DFT results

Calculations on Al(C<sub>2</sub>H<sub>5</sub>)<sub>3</sub> on Al/Ni-terminated NiAl(110) with 5.3 preadsorbed C<sub>2</sub>H<sub>5</sub> per nm² (0.94 nm² cell) with optB88-vdW//rev-vdW-DF2 (remark: a rough estimate, and no saddle) yield an E<sub>pen</sub> through the adlayer (relative to the gas phase) of 0.95 eV.